Calculated properties

amorphous 2:1:2 indium-gallium-zinc oxide, O atom (of a hydroxyl; neighbours Zn at 2.07 Å (which has 3 O), In at 2.24 Å (6 O), Zn at 2.25 Å (5 O); H at 0.966 Å; 0.97 Å from the defect) at interstitial H (charge -1; as a hydroxyl; nearest metals Zn at 2.6 Å, Zn at 2.7 Å, In at 2.7 Å, Ga at 3.0 Å and Zn at 3.2 Å) by r2SCAN ΔSCF (remark: a learned potential made the glass; it may ionize in a larger cell; metals trap two of the electrons, and in HSE06 such forms are almost never as stable as charge +1; includes a lasting rearrangement of the glass; without the cell's charged background, about 0.2 eV higher per unit of positive charge) → EB(O 1s) − ⟨EB(O 1s, defect-free film)⟩ 1.31 eV
monoclinic HfO₂ in P2₁/c, S-Zr pair (S_O–Zr_Hf), charge +2, on the O site with 3 Hf at 2.04 to 2.14 Å, atom: O with 1 S at 1.71 Å, 2 Hf at 2.15 to 2.24 Å and 1 Zr at 2.28 Å, 1.7 Å from the defect by HSE06 ΔSCF on r2SCAN geometries (remark: such values missed their lab check) → O 1s XPS chemical shift vs. the equivalent site in the defect-free crystal 2.64 eV, O 1s binding energy minus its site-averaged value in the defect-free lattice 2.39 eV
amorphous In-Zn-O with In:Zn = 5:1, O atom (neighbours In at 2.06 Å (which has 4 O), In at 2.13 Å (6 O), In at 2.13 Å (6 O), In at 2.46 Å (6 O)), quenched structure 5, no defects by HSE06 ΔSCF on r2SCAN geometries (remark: not checked against measurements; a learned potential made the glass) → EB(O 1s) − ⟨EB(O 1s, defect-free film)⟩ 0.06 eV
amorphous Ga-Zn-O with Ga:Zn = 1:1, O atom (neighbours Ga at 1.80 Å (which has 4 O), Ga at 1.88 Å (4 O), Zn at 1.95 Å (5 O)), quenched structure 4, no defects by r2SCAN ΔSCF (remark: not checked against measurements; a learned potential made the glass) → EB(O 1s) − ⟨EB(O 1s, defect-free film)⟩ 0.06 eV